Simulation summary

## PdNi3Ge2Si2 (Pm), uniaxial strain ∥ [100]: -1%
PBE results
longest distance from Ni to its first shell of neighbours: 2.842 Å
mean transverse strain: 0.328 %